Computed values

Within scalar-relativistic Hartree-Fock, an isolated pair of neutral S and Ni atoms (lowest electronic state found, relative to the separate atoms) (remark: not checked against measurements) is found to have a pair interaction energy at an interatomic distance of 0.5 Å of 860.6 eV, a pair interaction energy at an interatomic distance of 0.6 Å of 496.5 eV, a pair interaction energy at an interatomic distance of 0.7 Å of 278.2 eV, a pair interaction energy at an interatomic distance of 0.8 Å of 157.2 eV, a pair interaction energy at an interatomic distance of 0.9 Å of 93.19 eV and a pair interaction energy at an interatomic distance of 1 Å of 58.16 eV.

the ionizing collision of an electron with a free MoCl(CO)3 molecule producing Mo(CO)3 + Cl⁺ + 2e was studied in PBE0-D3(BJ)//ωB97X-D3(BJ) (remark: not checked against measurements), where its 0 K thermochemical limit for the reaction equals 16.58 eV.